DFT results

r2SCAN+rVV10 predicts that a single layer of SnS-type PbSnSeTe with Sn and Te in the upper sublayer and Pb and Se in the lower sublayer (coherent polarization switching at fixed lattice, s = path length over all atoms) (remark: not checked against measurements) has an E(s = 0.31 Å) − E_initial of 1.0 meV per 4-atom cell, an E(s = 0.36 Å) − E_initial of 0.3 meV per 4-atom cell and an E(s = 0.4 Å) − E_initial of 0.0 meV per 4-atom cell.
r2SCAN on HSE06 geometries gives Zn on Al's site in wurtzite AlN [P63mc] (charge +1, spin 1, about Cs symmetry, nucleus: Al with 4 N at 1.88 to 1.89 Å, 3.74 Å from the atom with the most spin, mean of 2 alike) (remark: the isotropic part lacks core polarization) an isotropic ²⁷Al HFCC of -3.91 MHz and a ²⁷Al anisotropic hyperfine constant b (A∥ = a + 2b) of 0.82 MHz.
DFT-r2SCAN predicts that Si_3≡Si• + Cl near the HfSiO4/Si(001) interface (d = 0.6 Å into Si, interface 2: lower Si(001)/HfSiO4) (remark: one site in one model; the site was built around H, so may be tight; a lower structure may be missing; not checked against measurements) has a binding energy of Cl relative to a free Cl atom (positive if bound), charge state 0 before and after binding of 3.96 eV, an E_bind (isolated Cl atom reference, E_F = E_VBM(Si), > 0 if bound) of 3.96 eV, a Cl detachment energy to a free atom (electron chemical potential at Si midgap, positive if bound) of 3.96 eV and an E_b vs. free Cl atom (E_F = E_C of Si, positive if bound) of 3.80 eV.
TASK on r2SCAN+rVV10 geometries gives a shorted capacitor of polar (Pca21) ZrO2 (111) between Ru(0001) electrodes (6 cation planes thick, hcp Ru strained to fit the film, abrupt single-domain model, polarization counted from cubic fluorite, with 1/2 O added and 1/2 H added for each outermost cation at its top interface) (remark: not checked against measurements; such voltages were far off in lab checks, mostly with the wrong sign) an internal bias voltage at zero displacement field (top minus bottom electron barrier height) of 0.36 V.
DFT-r2SCAN gives wurtzite GaN with Zn on 16.7% of the cation sites and Ge on 16.7% of the cation sites (stress-free, one quasi-random Ga32Zn8Ge8N48 cell, uniform polarization reversal through the layered hexagonal structure) (remark: not checked against measurements) a transition-state energy for polarization switching, relative to the initial polar state of 466.4 meV per formula unit, an energy difference between the reversed and initial states at fixed dopant positions of 0.4 meV per formula unit and a spontaneous polarisation along c, taken as half the switched charge of 133.8 μC cm⁻².
r2SCAN+rVV10 predicts that the band of the rock of CH2 bonded to C and N (mixed with the rock of CH3 bonded to C; one mode per cell) at the reacting site after the step Si-H* + Hf(NEtMe)4 → Si-NEtMe* + HfH(NEtMe)3 on Si(100)-(2×1) with the dangling bond of each dimer atom saturated by H (cell area 1.2 nm²) (remark: not checked against measurements; the product may have lower forms) has an out-of-plane IR intensity per cell of 1.5 km/mol.
PBEsol ΔSCF on r2SCAN+rVV10 geometries predicts that a C atom (in C2H5OSb; bonded to 3 H and C) of the adsorbed product of the step O-H* + O-Sb(OEt)2* → (O)2Sb(OEt)* + EtOH (earlier: Sb(OEt)3 binds at O-H and loses OEt as EtOH) on OH-terminated amorphous SiO2 (4.1 OH nm⁻²) (surface concentration Γ = 0.69 nm⁻²) (remark: not checked against measurements; one small patch, and a learned potential made the glass; the surface is metastable, as it has a lower form; the product may have lower forms; less sure, as electrons probably drifted into a level that the hole pulls down) has a core-level C 1s binding-energy shift (relative to C bonded to 3 H and C in gaseous Sb(OEt)3) of -0.19 eV.
DFT-r2SCAN predicts that an O vacancy with added NH near the interface of SiO2 on the polar faces of 4H-SiC (0.9 Å into the amorphous SiO2 from interface 1, the Si face, (0001), of 4H-SiC against SiO2) (remark: one site in one model; shallow levels aren't counted) has a stable net charge throughout the forbidden gap of the 4H polytype of SiC of 0.00 e.
r2SCAN+rVV10//rev-vdW-DF2 gives the reaction Mo(CH2CHCH2)Cp(CO)2* + O* → MoCp(CO)2* + CH2CH(CH2)O* on Mo(111) (remark: this method puts whole depositions too far uphill) a reaction energy E_rxn, non-interacting separate adsorbates of 0.62 eV.
DD-r2SCAN gives Sc on Si's site next to interstitial H in 4H-SiC [P63mc] (on the quasi-cubic site of Si, net spin 1 μB at charge -1 and 0 μB at charge -2, in a metastable form at charge -1) (remark: one charge is never the lowest (negative U)) a ΔQ in the one-dimensional configuration coordinate diagram (-1/-2) of 1.30 amu^½ Å and a largest atom displacement on changing charge state, -1/-2 of 0.23 Å.
transition-state theory on rev-vdW-DF2//r2SCAN+rVV10 gives the reaction PH* → P* + H* (decomposition of an adsorbed fragment; the group's H moves to a surface Si atom that is two bonds from its site) bridging the two atoms of one dimer (Si and Si) on otherwise clean Si0.5Ge0.5(001)-(2×1) coherently strained to Si (−2.0% strain) (2.36 nm² surface cell) (remark: r2SCAN+rVV10 missed its lab check on barriers; one random arrangement of the alloy) a log10[k(400 °C)/s⁻¹] of 7.4, a log10[k(600 °C)/s⁻¹] of 8.7, a log10[k(800 °C)/s⁻¹] of 9.5 and a log10[k(1000 °C)/s⁻¹] of 10.0.
rev-vdW-DF2 gives the sublimation 1/2 Al2(C4H11OSi)2(CH2SiMe3)4(s) → AlC12H33OSi3(g) (C4H11OSi has SMILES C[Si](C)(C)C[O-], CH2SiMe3 has SMILES C[Si](C)(C)[CH2-]) (hypothetical molecular crystal built by substitution into the Ga analogue's structure, P-1, 2 f.u. per primitive cell) (remark: this method missed its lab check on differences between like compounds) a ΔZPE of sublimation of -7.3 kJ mol⁻¹.
r2SCAN+rVV10 predicts that polar orthorhombic (Pca21) ZrO2 with Ga on 9.38% of the cation sites and V on 9.38% of the cation sites (stress-free, one quasi-random Zr26Ga3V3O64 cell) (remark: the polar phase is strongly distorted) has a mean static dielectric constant at fixed strain of 35.8, an ε_a at fixed strain (static, long axis) of 29.2, a low-frequency dielectric constant along [010], clamped cell of 35.1 and an ε_33^S (static, polar axis c) of 43.1.
DFT-PBEsol gives W on Ga's site in zinc-blende GaSb [F-43m] (charge +1, 2 unpaired electrons) (remark: the host's gap nearly or wholly closes in this functional) an onsite force constant Φ_ii of the tungsten atom along any direction of 14.6 eV/Å².
r2SCAN on r2SCAN+rVV10 geometries gives a Cl atom (bonded to Nb; Cl-Nb 2.37 Å) of intact adsorbed NbCl5 on clean α-Al2O3(0001) (surface concentration Γ = 0.73 nm⁻²) (remark: at best metastable, as a reacted form is lower; less sure, as electrons probably drifted into a level that the hole pulls down) a Bader charge of Cl with the core hole (hole charge included) of 0.06 e and a Bader electron gain ΔN of the adsorbate in response to core ionization (overestimates the transferred charge) of 0.25.
DFT-HSE06 predicts that the (Al_C + B_C) complex in cubic diamond (carbon) (charge -1, spin 1/2, about C3v symmetry, nucleus: C with 3 C at 1.50 to 1.51 Å and 1 Al at 1.78 Å, 2.98 Å from the atom with the most spin, mean of 3 alike) has a carbon-13 contact hyperfine coupling of 9.73 MHz, a b(¹³C) (where A∥ = a + 2b) of 3.10 MHz, a Voronoi atomic spin population ρ of 0.021 electrons, a site-projected net spin of s character (PAW sphere) of 0.002 electrons and a net p-electron spin within the atom's projector augmented-wave sphere of 0.013 electrons.
r2SCAN+rVV10 predicts that the clean Rh(100) surface after uptake of 3.5 F atoms/nm² (1.15 nm² surface cell) (remark: from a provisional projection; its electronic state is in doubt) has a baseline mean ICOHP per surviving Rh–Rh back bond, prior to modification, surface Rh that goes on to bond 1 added F of -1.33 eV and a ⟨ICOHP⟩ of intact Rh–Rh backbonds, after modification, surface Rh with 1 added F of -1.21 eV.
RPBE//r2SCAN+rVV10 predicts that the removal of one surface atom as IrBr3(g) on clean Ir(100) surface after uptake of 6.8 Br atoms/nm² (1.18 nm² surface cell) (remark: not checked against measurements; an upper bound) has a removal energy of the most easily removed site found, with surface species providing any ligands of 5.22 eV.
DFT-r2SCAN predicts that Cl substituting for Al at the Σ5 (310)[001] symmetric tilt grain boundary in IrAl with the CsCl structure (substitutional at the most open Al site, one solute per 0.85 nm²) (remark: not checked against measurements) has a segregation energy relative to a substitutional site in bulk IrAl (negative = favorable segregation) of -1.91 eV.
DFT-r2SCAN predicts that heavily doped AlSb (F-43m) with 3.12% substitution of Sb by Te ([Te] = 5.4×10²⁰ cm⁻³) (periodically repeated neutral impurities, r2SCAN+rVV10 lattice of the pure host) (remark: not checked against measurements; rough, as the carriers share unlike valleys) has an average linear lattice expansion if the cell were free to relax of -0.009 %, a fractional lattice constant change divided by dopant number density of -0.18 Å³ and a calculated ΔE_g from dopant-induced strain only of 0.000 eV.
DFT-r2SCAN gives S on O's site next to W on Hf's site in monoclinic HfO2 [P21/c] (charge +2, on the O site with 3 Hf at 2.04 to 2.14 Å) (remark: such values missed their lab check) an initial-state O 1s core-level binding energy shift relative to the pristine crystal, averaged over 2 atoms at 3.4 Å from the defect center (lower value of 2 inequivalent site types at that distance) of 0.33 eV, an initial-state ΔE_B(O 1s) w.r.t. perfect crystal (one atom at r = 3.4 Å from defect center, higher-valued of 2 site types at this r) of 0.41 eV, an oxygen 1s initial-state core-level shift (CLS) in binding energy with respect to the pristine crystal, for the one atom with the lower value among 2 inequivalent types 3.8 Å from the center of the defect of 0.28 eV and an initial-state ΔE_B(O 1s) w.r.t. perfect crystal (one atom at r = 3.8 Å from defect center, higher-valued of 2 site types at this r) of 0.42 eV.
HISS predicts that S added to a regular As-As bond near the interface of Al2O3 on the As-terminated (001) face of In0.5Ga0.5As (1.2 Å beneath the top (001) surface of In0.5Ga0.5As, As-terminated, in contact with Al2O3, interface 1) (remark: one site in one model; one charge is only metastable; the passivant doesn't stay bonded at the defect; includes a wider rearrangement of the stack; the same calculation in HSE06 missed its lab check) has an E(+2/+1) − E_V, with E_V of In0.5Ga0.5As of -0.29 eV, an E(0/-1) − E_V, with E_V of In0.5Ga0.5As of 1.13 eV and an E(0/-2) − E_V, with E_V of In0.5Ga0.5As of 0.97 eV.
r2SCAN+rVV10 on r2SCAN geometries gives (100) cleavage through a layer of substitutional P on Cu sites in cubic Cu (copper) [No. 225] (phosphorus sheet concentration 3.92/nm², equivalent to 1 in every 4 primitive planar cells, neutral supercell, split at an interlayer distance of 1.79 Å) (remark: the same calculation in r2SCAN missed its lab check) a change in relaxed work of separation per P atom (bulk-to-surface segregation energy, negative if embrittling) of -0.89 eV and a relative change in relaxed cleavage energy compared with the pristine crystal of -13.7 %.
PBEsol on HSE06 geometries gives the (Ag_Zn + Na_Zn) complex in ZnO (zinc oxide) (charge -1, spin 1/2, about Cs symmetry, nucleus: O with 4 Zn at 1.96 to 1.98 Å, 4.9 Å from the atom with the most spin, mean of 2 alike) (remark: sensitive to the k-mesh) a ¹⁷O isotropic hyperfine coupling constant of -1.13 MHz, an anisotropic ¹⁷O hyperfine coupling constant b (A∥ = a + 2b) of -1.72 MHz, an oxygen-17 quadrupole coupling constant (QCC) of 0.49 MHz and a Voronoi atomic spin population ρ of 0.009 electrons.
DFT-r2SCAN gives an O atom (bonded to 1 In and 3 Ga; to 1 In and 2 Ga without the defect; 3.89 Å from the defect) at an O vacancy (charge +2; the missing O was bonded to 3 Ga; nearest metals Ga at 2.1 Å, Ga at 2.3 Å, Ga at 2.7 Å, Ga at 2.7 Å and Ga at 3.8 Å) in amorphous oxide of In and Ga in the atomic ratio 1:5 (remark: not checked against measurements; a learned potential made the glass; without the cell's charged background, about 0.2 eV higher per unit of positive charge; with the core hole its sign may differ) an initial-state O 1s core-level shift (CLS) from the mean O binding energy in the defect-free film of 0.16 eV and a defect-induced initial-state shift in the O 1s binding energy of the same atom of 0.21 eV.
DFT-r2SCAN gives layered hexagonal GaN co-doped with 8.33 cat% Ca and 8.33 cat% Si, held flat (ε_xx = ε_yy = +2% referred to the wurtzite phase's (0001) plane, one SQS realization, Ga40Ca4Si4N48) (remark: not checked against measurements) a unit-cell edge length a of 3.273 Å and a c-axis lattice constant of 4.852 Å.
DFT-r2SCAN gives Mn migration by the vacancy mechanism in AuAl2 [Fm-3m] (on Al's site, paired with a vacancy of Al, rich limits set by the pure elements or spontaneous vacancies, ignoring other compounds) (remark: this method missed its lab check; diffusion in real samples may be far faster) an activation energy of diffusion with equilibrium vacancies, Au-rich of 2.22 eV and an activation energy of diffusion with equilibrium vacancies, Al-rich of 2.95 eV.
DFT-r2SCAN predicts that an extra Mo atom in hydrogenated amorphous silicon carbonitride (SiCN:H) with 21% H (mean over cells' lowest sites) (remark: not checked against measurements; the glass is a bond-switching model; the guest binds to a flaw of the glass in some cells) has an E(3+/+) - E_VBM of 0.06 eV and an E(+/0) - E_VBM of 0.37 eV.
optB86b-vdW on r2SCAN geometries predicts that Li on Si's site in Pd2Si [P-62m] (the lowest of the inequivalent sites) (remark: not checked against measurements) has a Li impurity formation energy, referenced to bulk Li and bulk Si of 0.77 eV.
B3LYP-D4/C-PCM with no outer waters gives the aqueous species Cu(C5H7O2)2⁻ (distorted trigonal planar, singlet, ligand bound by 1 C and 2 carbonyl O; ligand, in any protonation state: acetylacetonate) a Cu–O bond length to the ligand's carbonyl group of 2.019 Å and a Cu–C(ligand) bond length of 2.039 Å.
r2SCAN+rVV10 gives a C atom (in C8H25N4Ti; bonded to 3 H and N; one of 8 alike) of reacted Ti(NMe2)4 (turned into C8H25N4Ti (with H from the slab, on O)) on (0001)-oriented β-Si3N4 with surface concentrations of 6.0 × 10¹⁴ OH/cm² and 6.0 × 10¹⁴ NH/cm² (surface concentration Γ = 0.67 nm⁻²) (remark: the surface is metastable, as it has a lower form; other products may be lower) a distance from C to its nearest bonded H neighbour of 1.09 Å, a longest C–H bond length of 1.10 Å, a d_C-N of 1.44 Å and a z − z(top heavy atom of the adsorbate-free surface) of 2.7 Å.
RPBE ΔSCF on r2SCAN+rVV10 geometries gives a C atom (in C2H6Al; bonded to 3 H and Al; one of 2 alike) of the adsorbed product of the step AlMe3 → AlMe2* + Me* on pristine silver (111) substrate (surface concentration Γ = 0.87 nm⁻²) (remark: its lab check passed, but had no case like this; the product may have lower forms) a C 1s binding energy (referenced to the Fermi level, calibrated to one measured line) of 283.31 eV.